Simulation summary

rocksalt strontium monosulfide, +1.2% uniaxial deformation along [111]; r²SCAN; strain energy per atom 0.690 meV atom⁻¹; uniaxial normal stress (compression negative) 0.859 GPa
zincblende beryllium monosulfide (#216), under uniaxial strain of +2.4% in the [111] direction, other dimensions fixed; PET-MAD-S 1.6 (machine-learned potential); strain energy per atom 5.343 meV atom⁻¹; uniaxial normal stress (compression negative) 4.801 GPa
α-elemental tin, +2% uniaxial deformation along [111]; GFN1-xTB (tight binding); strain energy per atom 3.306 meV atom⁻¹; uniaxial normal stress (compression negative) 1.452 GPa
gamma-titanium monoaluminide (#123), biaxially strained by +3% in the (001) plane, cell otherwise fixed; PET-MAD-S 1.6 (machine-learned potential); strain energy per atom 21.49 meV atom⁻¹; direction-averaged in-plane stress σ_ip (positive for tension) 6.668 GPa
cubic boron monoarsenide (#216), under uniaxial strain of -2.25% in the [110] direction, other dimensions fixed; optB88-vdW; strain energy per atom 7.037 meV atom⁻¹; uniaxial normal stress (compression negative) -7.273 GPa
zinc-blende GaAs (F-43m), +0.75% shear strain between [110] and [001]; PET-OMat-S+D3(BJ) (machine-learned potential); strain energy per atom 0.243 meV atom⁻¹; shear stress 0.416 GPa
GaBP2 (P-4m2), -1.5% biaxial strain in the (001) plane; rSCAN; strain energy per atom 5.386 meV atom⁻¹; direction-averaged in-plane stress σ_ip (positive for tension) -3.670 GPa
B1 titanium(IV) carbide, biaxially strained by +2.4% in the (001) plane, cell otherwise fixed; MACE-MPA-0 (machine-learned potential); strain energy per atom 23.60 meV atom⁻¹; direction-averaged in-plane stress σ_ip (positive for tension) 14.37 GPa
L12 Pt3In, under biaxial strain of -1% in the (001) plane; MACE-MPA-0 (machine-learned potential); strain energy per atom 2.054 meV atom⁻¹; direction-averaged in-plane stress σ_ip (positive for tension) -1.999 GPa
AlN (aluminium nitride), under biaxial strain of +0.5% in the (10-10) plane; PET-MAD-S 1.6 (machine-learned potential); strain energy per atom 0.661 meV atom⁻¹; direction-averaged in-plane stress σ_ip (positive for tension) 2.004 GPa
ordered Si0.5Ge0.25Sn0.25 (#115), under biaxial strain of -1% in the (001) plane; CHGNet 0.3.0 (machine-learned potential); strain energy per atom 0.712 meV atom⁻¹; direction-averaged in-plane stress σ_ip (positive for tension) -0.499 GPa
B3N2As (#119), under biaxial strain of -0.8% in the (001) plane; PET-MAD-S 1.6 (machine-learned potential); strain energy per atom 1.217 meV atom⁻¹; direction-averaged in-plane stress σ_ip (positive for tension) -3.008 GPa
SrIr2 (#227), under biaxial strain of -1.5% in the (001) plane; PET-MAD-S 1.6 (machine-learned potential); strain energy per atom 4.852 meV atom⁻¹; direction-averaged in-plane stress σ_ip (positive for tension) -2.708 GPa
zinc-blende AlAs (F-43m), +3% uniaxial strain along [110]; SevenNet-l3i5 (machine-learned potential); strain energy per atom 5.439 meV atom⁻¹; uniaxial normal stress (compression negative) 2.474 GPa
cubic rhenium(VI) oxide, -2.25% uniaxial deformation along [110]; PET-OMAD-S (machine-learned potential); strain energy per atom 5.078 meV atom⁻¹; uniaxial normal stress (compression negative) -5.467 GPa
tetragonal lead(II) titanate (#99), under biaxial strain of +2% in the (001) plane; SevenNet-l3i5+D3(BJ) (machine-learned potential); strain energy per atom 4.948 meV atom⁻¹; direction-averaged in-plane stress σ_ip (positive for tension) 3.395 GPa
hcp metallic silver, under biaxial strain of -0.5% in the (0001) plane; GFN1-xTB (tight binding); strain energy per atom 0.427 meV atom⁻¹; direction-averaged in-plane stress σ_ip (positive for tension) -0.752 GPa
moissanite-6H (carborundum), -0.8% uniaxial deformation along [0001]; MEAM (force field); strain energy per atom 1.019 meV atom⁻¹; uniaxial normal stress (compression negative) -3.948 GPa
ordered AlAs0.5Sb0.5 (#115), under biaxial strain of +2% in the (001) plane; PBE; strain energy per atom 5.965 meV atom⁻¹; direction-averaged in-plane stress σ_ip (positive for tension) 1.716 GPa
rock-salt PbSe (Fm-3m), -1.5% biaxial strain in the (111) plane; SCAN; strain energy per atom 3.284 meV atom⁻¹; direction-averaged in-plane stress σ_ip (positive for tension) -1.202 GPa
ordered Sn0.5Ge0.25Si0.25 (#115), +2% uniaxial deformation along [001]; GFN1-xTB (tight binding); strain energy per atom 1.462 meV atom⁻¹; uniaxial normal stress (compression negative) 0.842 GPa
GaAl3N4 (I-42m), -3% biaxial strain in the (100) plane; SevenNet-0+D3(BJ) (machine-learned potential); strain energy per atom 15.14 meV atom⁻¹; direction-averaged in-plane stress σ_ip (positive for tension) -7.877 GPa
GaAlN2 (R-3m), -0.8% uniaxial strain along [0001]; PBE; strain energy per atom 1.024 meV atom⁻¹; uniaxial normal stress (compression negative) -4.403 GPa
ordered Ge0.25Si0.75 (#156), -1% uniaxial deformation along [0001]; Tersoff (force field); strain energy per atom 1.074 meV atom⁻¹; uniaxial normal stress (compression negative) -1.668 GPa
BeZnSeTe (#160), under biaxial strain of -3% in the (0001) plane; LDA; strain energy per atom 18.81 meV atom⁻¹; direction-averaged in-plane stress σ_ip (positive for tension) -4.871 GPa
beta-trilithium nitride (#194), under uniaxial strain of +3% in the [1-100] direction, other dimensions fixed; PBEsol; strain energy per atom 2.643 meV atom⁻¹; uniaxial normal stress (compression negative) 3.154 GPa
rhombohedral tetraaluminium tricarbide (#166), under biaxial strain of +1% in the (0001) plane; MACE-MPA-0 (machine-learned potential); strain energy per atom 2.730 meV atom⁻¹; direction-averaged in-plane stress σ_ip (positive for tension) 3.652 GPa
fcc calcium metal (#225), under biaxial strain of +1% in the (111) plane; PBEsol; strain energy per atom 0.893 meV atom⁻¹; direction-averaged in-plane stress σ_ip (positive for tension) 0.375 GPa
rhombohedral elemental antimony (#166), -1% uniaxial deformation along [1-100]; PBE+D3(BJ); strain energy per atom 0.558 meV atom⁻¹; uniaxial normal stress (compression negative) -0.581 GPa
cubic perovskite CsCdF3 (Pm-3m), -1% biaxial strain in the (001) plane; rSCAN; strain energy per atom 1.967 meV atom⁻¹; direction-averaged in-plane stress σ_ip (positive for tension) -1.405 GPa
ordered Sc0.5Al0.5N (#166), biaxially strained by -2.4% in the (0001) plane, cell otherwise fixed; SevenNet-l3i5 (machine-learned potential); strain energy per atom 19.14 meV atom⁻¹; direction-averaged in-plane stress σ_ip (positive for tension) -13.52 GPa
InP (indium monophosphide), +2.4% uniaxial deformation along [110]; GFN1-xTB (tight binding); strain energy per atom 3.372 meV atom⁻¹; uniaxial normal stress (compression negative) 1.700 GPa